DFT results

r²SCAN+rVV10 predicts that NdMoBO6 (P21, monoclinic) has a theoretical density of 5.24 g/cm^3 and an E_hull (compound itself excluded from the hull) of 12 meV per atom.